Computed values

r2SCAN+rVV10 run on rhombohedral AgTl4Na3Cl8 in R-3m, no. 166 finished: distance between the nearest silver and chlorine atoms = 2.79 Å, distance between the nearest sodium and chlorine atoms = 2.80 Å, distance between the nearest thallium and chlorine atoms = 3.16 Å